Calculated properties

SrLuAgSSe2 (Cmcm) | SevenNet-0 (machine-learned potential) (remark: without LO-TO splitting) | highest zone-center phonon 222 cm⁻¹
VCr2CoRh4 (I4/mmm), at 3 GPa | DFT-PBEsol (remark: doubtful) | density of states within about 0.2 eV of the Fermi level 1.117 states/eV per atom | spin polarisation near the Fermi level 26.88 % | largest spin moment on one atom 1.349 μB
C22H12Se4 (P-1) | HSE06+D3(BJ) | calculated band gap 2.20 eV
NbF5 (P4/n), under 6 GPa | vdW-DF (remark: doubtful) | hole mass (harmonic mean over directions) 5.759 m_e
Au6Si (P4/mmm) | DFT (LDA) (remark: doubtful) | density of states within about 0.2 eV of the Fermi level 0.326 states/eV per atom
ordered Rb0.5K0.5CO (Cmcm), -3% uniaxial deformation along [010] | DFT-PBEsol (remark: doubtful) | hole mass (harmonic mean over directions) 2.282 m_e
La2STeH2 (P-3m1), +2% uniaxial deformation along [1-100] | DFT-r2SCAN | calculated smallest direct gap 2.074 eV
BaSr2Ti3O9 (P-3m1), +0.8% biaxial strain in the (0001) plane | mBJ | calculated smallest direct gap 2.934 eV